According to rev-vdW-DF2//r²SCAN+rVV10, the reaction CoCp(CO)2 → Co(C5H5)(CO)* + CO (neutral ligand's displacement) on hydroxylated α-Al2O3(0001) with 15.3 bridging OH/nm² (1.37 nm² cell) (remark: not checked against measurements; a spin crossing wasn't calculated) has an energetic span of the reaction path, desorption included (largest rise from any state to a later one) of 1.90 eV.
According to r²SCAN+rVV10, the etch step (*O)3SiH + HF(g) + H2O(g) → (*O)2SiHF + *OH + H2O(g) (HF breaking the Si-O back bond, with H2O as the proton's relay) on α-cristobalite SiO2(101) with 4.9 Si-H per nm² (1.63 nm² cell) (remark: this method missed its lab check on barriers; a better way to the gas may need less) has an overall reaction barrier, taken as the greatest climb from any state to a later one on the energy profile including desorption of 0.86 eV.
According to RPBE on rescaled rev-vdW-DF2 geometries, inward diffusion of C at the Si/Ti-terminated C54-TiSi2(131) surface (axes a < b < c, 1.4 C atoms/nm², from its most stable site on the surface to that up to 2.15 Å deep) (remark: not checked against measurements; the highest saddle may be that of a move along the surface; the saddle leads to a state with a displaced host atom) has an overall electronic energy barrier (w/o ZPVE) of 0.63 eV.
According to RPBE//r²SCAN+rVV10, the etch step *RuF3 + *F → RuF4(g) (the Ru is an adatom, and takes F from the terrace) on RuAl(110) at a terrace F density of 1.0 per nm² (1.00 nm² cell) (remark: not checked against measurements; a higher saddle may lie on the way; its electronic state is in doubt; r2SCAN+rVV10's magnetism here may be an artefact; the open-shell product is less sure) has an effective barrier including desorption, defined as the largest rise from any state to a later state of 4.12 eV.
At the RPBE//r²SCAN+rVV10 level, the etch step (*Ge)2(*GeH)Ge• + CF3I(g) → (*Ge)2(*GeH)GeI + CF3(g) (the dangling bond taking I from CF3I) on hydrogen-passivated Ge(100)-2×1 surface with one hydrogen atom on each dimer atom (1.28 nm² cell) (remark: r2SCAN+rVV10 missed its lab check on barriers; no saddle was found; semilocal DFT tends to lower or remove radicals' barriers; the barrier from the intact adsorbed state is unknown) shows an overall reaction barrier, taken as the greatest climb from any state to a later one on the energy profile including desorption of 0.00 eV.
According to r²SCAN+rVV10, the reaction O-H* + HfCl4 → O-HfCl3* + HCl (first ligand exchange) on monoclinic HfO2(-111) hydroxylated to 2.3 terminal OH/nm² and 2.3 bridging OH/nm², with 2.3 H2O/nm² (1.31 nm² cell) (remark: this method missed its lab check on barriers; a higher saddle may lie on the way; other bonds change too; the path ends above the lowest product, and the step's own rise may be far lower; the products lie above the transition state; the saddle covers only part of the step; the saddle may be that of another motion) has an overall barrier for reaction and desorption, taken as the largest uphill energy difference from any earlier to any later state of 2.01 eV.
At the HSE06-D3(BJ)//r²SCAN+rVV10 level, the ligand transfer F* + SiCl(CH3)3 → Cl* + SiF(CH3)3, which hands Cl to a top Al atom (originally bonded to 4 F and 2 O) on AlOF in amorphous form (1.39 nm² cell) (remark: r2SCAN+rVV10 missed its lab check on barriers; a more strongly bound state lies off this path; one site of one small amorphous model; the starting site has a lower form) shows an effective barrier including desorption, defined as the largest rise from any state to a later state of 1.31 eV.
According to BEEF-vdW on rescaled rev-vdW-DF2 geometries, near-surface S migration away from the bulk at stepped Ru(10-15) (1.0 S atoms/nm², from its most stable site up to 2.15 Å deep to that on the surface) (remark: not checked against measurements; a host atom moved far off its site; metastable, as a structure with a displaced host atom lies lower; the saddle leads to a state with a displaced host atom) has an overall electronic energy barrier (w/o ZPVE) of 0.63 eV.
At the ωB97M-V//r²SCAN+rVV10 level, the ligand transfer F* + BCl3 → Cl* + BFCl2, which hands Cl to a top La atom (originally bonded to 9 F; already with 2 Cl in place of as many F) on (0001) LaF3 (1.33 nm² cell) (remark: r2SCAN+rVV10 missed its lab check on barriers; a more strongly bound state lies off this path; other bonds change too; the saddle may be that of another motion) shows an effective barrier including desorption, defined as the largest rise from any state to a later state of 0.53 eV.
At the HSE06-D3(BJ)//r²SCAN+rVV10 level, the ligand transfer F* + Hacac → acac* + HF, which hands acac to a top Li atom (originally bonded to 5 F) on LiF(100) (1.18 nm² cell) (remark: r2SCAN+rVV10 missed its lab check on barriers; a higher saddle may lie on the way; a lower path may exist; includes a rearrangement after desorption; the barrier may be largely the molecule's release from another site; the saddle may be that of another motion) shows an effective barrier including desorption, defined as the largest rise from any state to a later state of 2.13 eV.
At the RPBE//r²SCAN+rVV10 level, the etch step *Sn + *OH + HCl(g) → *Sn-Cl + H2O(g) (HCl turning OH into H2O; once the site has reacted with 1 HCl) on clean rutile SnO2(110) surface (1.29 nm² cell) (remark: not checked against measurements; a better way to the gas may need less; no saddle was found; sensitive to the slab's thickness) shows an overall reaction barrier, taken as the greatest climb from any state to a later one on the energy profile including desorption of 1.38 eV.
At the RPBE//r²SCAN+rVV10 level, the reaction Si-H* + Sb(NMe2)3 → Si-Sb(NMe2)2* + HNMe2 (ligand exchange on a hydrogen-ended surface) on H-passivated Si(100)-(2×1), each dimer atom bonded to one H (1.18 nm² cell) (remark: not checked against measurements; includes a rearrangement after desorption) shows an energetic span of the reaction path, desorption included (largest rise from any state to a later one) of 1.16 eV.
According to ωB97M-V//r²SCAN+rVV10, the ligand transfer F* + SiHCl(CH3)2 → Cl* + SiHF(CH3)2, which hands Cl to a top Al atom (originally bonded to 5 F) on α-AlF3 (11-20) (1.39 nm² cell) (remark: r2SCAN+rVV10 missed its lab check on barriers; a lower path may exist; a more strongly bound state lies off this path; the ligand ends on another atom) has an effective barrier including desorption, defined as the largest rise from any state to a later state of 0.89 eV.
According to r²SCAN+rVV10, the reaction O-H* + SnBr4 → O-SnBr3* + HBr (first ligand exchange) on wurtzite ZnO(0001) with a bridging hydroxyl coverage of 5.6 OH/nm² (1.08 nm² cell) (remark: this method missed its lab check on barriers; a higher saddle may lie on the way; the path ends above the lowest product, and the step's own rise may be far lower; the polar slab has an unscreened field; the saddle covers only a later part of the step; the saddle may be that of another motion) has an energetic span of the reaction path, desorption included (largest rise from any state to a later one) of 2.74 eV.
According to ωB97M-V//r²SCAN+rVV10, the reaction PH3(g) + Cl* → PH2* + HCl(g) (exchange with a surface group; the molecule's H atom bonds to the surface group's Cl atom, and the rest of the molecule stays on the surface) at a surface Ga atom at the trench's edge on otherwise bare β2(2×4)-reconstructed GaAs(001) surface (a neighbouring As bears H, 2.55 nm² cell) (remark: not checked against measurements; a higher saddle may lie on the way; the barrier may be largely the molecule's release from another site; the path ends above the lowest product, and the step's own rise may be far lower) has an energetic span of the reaction path, desorption included (largest rise from any state to a later one) of 2.37 eV.
At the rev-vdW-DF2 level, F migration toward the surface in the Ni-terminated δ-Ni2Si(100) slab (axes b < a < c, the most weakly bound atom of an adsorbed layer of 9.6 F atoms/nm² (5 per cell), with the others left on the surface, from its most stable site up to 2.15 Å deep to that on the surface) (remark: not checked against measurements; the layer reconstructs the surface, and other reconstructions may be lower; a whole plane shifted sideways, so it may depend on the slab's size; the saddle leads to a state with another adatom moved) shows an overall electronic energy barrier (w/o ZPVE) of 0.19 eV, a zero-point energy correction to the barrier of -0.02 eV and a kinetic prefactor (300 °C) of 4.4e+12 s⁻¹.
According to r²SCAN+rVV10 on rescaled rev-vdW-DF2 geometries, diffusion of N toward the bulk at the Al/Ir-terminated IrAl(110) surface (the most weakly bound atom of an adsorbed layer of 5.9 N atoms/nm² (3 per cell), with the others left on the surface, from its most stable site up to 2.15 Å deep to that 2.15 to 4.3 Å deep) (remark: not checked against measurements; the layer reconstructs the surface, and other reconstructions may be lower) has an overall electronic energy barrier (w/o ZPVE) of 2.58 eV.
According to BEEF-vdW on rescaled rev-vdW-DF2 geometries, outward hopping of atomic H at the Pd(111) facet (the most weakly bound atom of an adsorbed layer of 10.1 H atoms/nm² (6 per cell), with the others left on the surface, from its most stable site up to 2.15 Å deep to that on the surface) (remark: not checked against measurements) has an overall electronic energy barrier (w/o ZPVE) of 0.03 eV.
According to r²SCAN+rVV10, the ligand transfer F* + SiHCl(CH3)2 → Cl* + SiHF(CH3)2, which hands Cl to a top Pb atom (originally bonded to 7 F) on β-PbF2(111) (1.35 nm² cell) (remark: this method missed its lab check on barriers; a more strongly bound state lies off this path) has an effective barrier including desorption, defined as the largest rise from any state to a later state of 0.43 eV.
At the r²SCAN+rVV10 on rescaled rev-vdW-DF2 geometries level, O diffusion from a deeper to a shallower site at Co/Si-terminated CoSi(100) (the most weakly bound atom of an adsorbed layer of 10.3 O atoms/nm² (8 per cell), with the others left on the surface, from its most stable site up to 2.15 Å deep to that on the surface) (remark: not checked against measurements; the slab may have a lower magnetic state; the highest saddle may be that of a move along the surface; the saddle leads to a state with another adatom moved) shows an overall electronic energy barrier (w/o ZPVE) of 0.35 eV.
According to rev-vdW-DF2//r²SCAN+rVV10, the etch step *Ga + *OH + HF(g) + HF(g) → *Ga-F + HF(g) + H2O(g) (HF turning OH into H2O, with a second HF as the proton's relay) on hydroxylated β-Ga2O3(010), with 5.8 terminal OH and 5.8 bridging OH per nm² (1.37 nm² cell) (remark: not checked against measurements; a better way to the gas may need less; a higher saddle may lie on the way; the saddle covers only a later part of the step) has an overall reaction barrier, taken as the greatest climb from any state to a later one on the energy profile including desorption of 1.90 eV.
At the r²SCAN+rVV10 on rescaled rev-vdW-DF2 geometries level, near-surface N migration away from the bulk at stepped Rh(211) (the most weakly bound atom of an adsorbed layer of 9.9 N atoms/nm² (7 per cell), with the others left on the surface, from its most stable site up to 2.15 Å deep to that on the surface) (remark: not checked against measurements; the slab may have a lower magnetic state; a whole plane shifted sideways, so it may depend on the slab's size) shows an overall electronic energy barrier (w/o ZPVE) of 0.81 eV.
According to rev-vdW-DF2//r²SCAN+rVV10, the etch step (*C)3Si• + IF5(g) → (*C)3SiF + IF4(g) (the dangling bond taking F from IF5) on 4H-SiC(0001) slab whose top-layer Si atoms are each capped with a single H (0.98 nm² cell) (remark: r2SCAN+rVV10 missed its lab check on barriers; no saddle was found; on the hexagonally stacked one of this polytype's two terraces; semilocal DFT tends to lower or remove radicals' barriers) has an overall reaction barrier, taken as the greatest climb from any state to a later one on the energy profile including desorption of 0.33 eV.
According to BEEF-vdW on rescaled rev-vdW-DF2 geometries, outward diffusion of F at the Mo(111) surface (the most weakly bound atom of an adsorbed layer of 9.7 F atoms/nm² (5 per cell), with the others left on the surface, from its most stable site 2.15 to 4.3 Å deep to that up to 2.15 Å deep) (remark: not checked against measurements; metastable, as a structure with another adatom moved lies lower) has an overall electronic energy barrier (w/o ZPVE) of 0.23 eV.
According to rev-vdW-DF2//r²SCAN+rVV10, the ligand transfer F* + AlCl(CH3)2 → Cl* + AlF(CH3)2, which hands Cl to a top Zr atom (originally bonded to 5 F and 3 O; already with 1 Cl in place of as many F) on fluorine-terminated m-ZrO2(-111) with a F surface density of 18.0 nm⁻² (1.33 nm² cell) (remark: r2SCAN+rVV10 missed its lab check on barriers; a lower path may exist; a more strongly bound state lies off this path; the ligand ends on another atom; the starting surface has a lower form; the surface is metastable, as it has a lower form) has an effective barrier including desorption, defined as the largest rise from any state to a later state of 1.27 eV.
According to rev-vdW-DF2, C migration toward the Sc-terminated (010) face of ScSi from below (axes c < a < b, 1.7 C atoms/nm², from its most stable site 2.15 to 4.3 Å deep to that up to 2.15 Å deep) (remark: not checked against measurements; run without spin, though it may be magnetic) has an overall electronic energy barrier (w/o ZPVE) of 1.60 eV, a zero-point energy correction to the barrier of -0.01 eV and a kinetic prefactor (300 °C) of 6.7e+12 s⁻¹.